First-principles data

| formula | system | method | remark | frozen-geometry -2 → -1 transition level above the valence-band top of orthorhombic HfO<sub>2</sub> [eV] | relaxation energy after the vertical transition from charge -2 to -1 [eV] | ΔQ (-1/-2) [amu^½ Å] |
|---|---|---|---|---|---|---|
| an O vacancy near the interface of orthorhombic HfO2(100) on amorphous Al2O3 | 0.1 Å into the amorphous Al2O3 from interface 2, at a site bonded to 2 Al + 2 Hf | HSE06 | one site in one model; the glass itself may hold the carrier; this method missed its lab check; includes rebonding | 3.72 | 1.75 | 8.8 |